Computed values

HSE06 run on C14H8AgN5 (C2/c), (11-1)-oriented surface, top layer 2 H, then 2 C, from the bulk band edges finished: electron affinity = 2.95 eV
HSE06 run on NiGa2O4 (P4122), (110) surface, ending in half a plane of Ga over NiGaO4, Ga, NiGaO4, Ga, NiGaO4 and Ga, from the bulk band edges finished: electron affinity = 3.19 eV
HSE06 run on Ca2 O4 V1 (Pbam), (201)-oriented surface, top layer Ca, then O, from the bulk band edges finished: ionization energy = 4.37 eV
r2SCAN run on As2 Ba1 Ge1 O8 (C2/m), (100)-oriented surface, top layer O, then O and As finished: surface energy = 0.81 J/m2
r2SCAN run on half-Heusler HfIrSb (F-43m), (100) surface, ending in half a plane of Ir over HfSb finished: filled surface states above valence top = 0.64 eV, empty surface states below conduction bottom = 0.56 eV, tensile surface stress averaged over directions = 1.1 N/m
r2SCAN run on O3 Sr2 Zn1 (Pnma), neutral strontium-site vacancy, site 4c at 0.22 0.25 0.95, Sr-rich finished: unrelaxed formation energy = 9.50 eV, change of net moment = 2 μB
r2SCAN run on Mn2Ni4GaAl (P4/mmm), (001) surface, ending in half a plane of MnGa over 2 Ni finished: moment within spheres of topmost atoms (Mn) = 4.03 μB, moment within spheres of topmost atoms (Ni) = 0.56 μB
r²SCAN+rVV10 run on Ag2 Cd1 Se2 Si1 Te2 (Fmm2), (113)-oriented surface, top layer Ag, then Se, from the bulk band edges finished: ionization energy = 5.18 eV
r2SCAN run on Si4 Y5 (Pnma), dilute boron incorporated on the silicon sublattice (remark: with a chemical potential of -1.37 eV for the replaced atom) finished: heat of solution from its element = 0.15 eV
r2SCAN run on B2 La1 Ni1 Ru1 (I-4m2), (103)-oriented surface, top layer Ru, then LaB2 finished: work function = 3.75 eV
r²SCAN+rVV10 run on Br4 Gd3 Np1 O4 (Amm2) finished: volume = 20.3 Å³/atom
r2SCAN run on AuBe5-type ZrNi5 (F-43m), (100) surface, ending in half a plane of Ni over 2 Ni finished: moment within spheres of topmost atoms (Ni) = 0.74 μB
r²SCAN+rVV10 with HSE06 band edges run on ordered Mg0.25Hg0.75Te (P-43m), nickel incorporated on the magnesium sublattice, in the growth that favours it most finished: formation energy with Fermi level at valence band top (charge +3) = 1.48 eV, formation energy with Fermi level at valence band top (charge +2) = 0.95 eV, formation energy with Fermi level at valence band top (charge +1) = 0.62 eV, formation energy with Fermi level at valence band top (charge 0) = 0.64 eV, formation energy with Fermi level at valence band top (charge -1) = 1.38 eV, formation energy with Fermi level at valence band top (charge -2) = 2.58 eV
r²SCAN+rVV10 run on AlSb1−xPx (x = 0.364) (F-43m), chemically disordered alloy finished: volume = 25.6 Å³/atom
r2SCAN run on O29 W10 (P2/m), (001)-oriented surface, top layer O, then O, WO, O, O, W, O and O finished: tensile surface stress averaged over directions = 0.7 N/m
DD-RSH-CAM run on tritin tetroxide (Sn3O4) (P42/mbc), fluorine incorporated on the oxygen sublattice, site 8g at 0.33 0.83 0.25 finished: transition level above valence band (+1/-1) = 2.12 eV, transition level below conduction band (+1/-1) = 0.80 eV